First-principles data

compound	symmetry	case	functional	result
Mo2B3	Imm2	-	DFT-r2SCAN	electron-phonon coupling constant λ 0.499; electrons' mean free path at 300 K 6.988 nm
Y2PtCd	Fm-3m	-	DFT (LDA)	volume 22 Å³/atom
HgCd2S2Te	P3m1	-	r²SCAN+D3(BJ)+SOC	volume 28 Å³/atom
LuZnPO	R-3m	on the lattice of LaZnPO	DFT-HSE06	calculated smallest direct gap 1.532 eV